At the transition-state theory on r2SCAN+rVV10 with PBEsol's prefactor level, a lone Zn ad-atom on Rh(111) (remark: this method missed its lab check on barriers; the slab's magnetism may be an artefact; only a scale, as the barrier is under 3 kT) shows a per-path rate constant for hopping in the lowest-barrier direction at 250 °C of 1.8e+11 s⁻¹ and a per-path rate constant for hopping in the lowest-barrier direction at 400 °C of 3e+11 s⁻¹.

At the transition-state theory on r2SCAN+rVV10 with PBEsol's prefactor level, the Co monomer on Cu(111) with a quarter of the first-layer atoms replaced by Cr (remark: not checked against measurements; functionals disagree on its spin; the added element's arrangement is assumed) shows a per-path rate constant for hopping in the lowest-barrier direction at 25 °C of 110000 s⁻¹, a per-path rate constant for hopping in the lowest-barrier direction at 100 °C of 2.9e+06 s⁻¹, a per-path rate constant for hopping in the lowest-barrier direction at 250 °C of 1.2e+08 s⁻¹ and a per-path rate constant for hopping in the lowest-barrier direction at 400 °C of 9.4e+08 s⁻¹.

At the transition-state theory on r2SCAN+rVV10 level, an isolated titanium adatom on the (111) surface of silver subjected to 1.5% tensile biaxial strain (remark: not checked against measurements; only a scale, as the barrier is under 3 kT) shows a per-path rate constant for hopping in the lowest-barrier direction at 25 °C of 6.2e+11 s⁻¹, a per-path rate constant for hopping in the lowest-barrier direction at 100 °C of 7.7e+11 s⁻¹, a per-path rate constant for hopping in the lowest-barrier direction at 250 °C of 9.7e+11 s⁻¹ and a per-path rate constant for hopping in the lowest-barrier direction at 400 °C of 1.1e+12 s⁻¹.

According to transition-state theory on PBEsol, the Co monomer on Mo(110) with a quarter of the first-layer atoms replaced by Cu (remark: not checked against measurements; functionals disagree on its spin; the added element's arrangement is assumed; the prefactor is assumed, and may be tenfold off) has a per-path rate constant for hopping in the lowest-barrier direction at 25 °C of 0.82 s⁻¹, a per-path rate constant for hopping in the lowest-barrier direction at 100 °C of 400 s⁻¹, a per-path rate constant for hopping in the lowest-barrier direction at 250 °C of 500000 s⁻¹ and a per-path rate constant for hopping in the lowest-barrier direction at 400 °C of 2.8e+07 s⁻¹.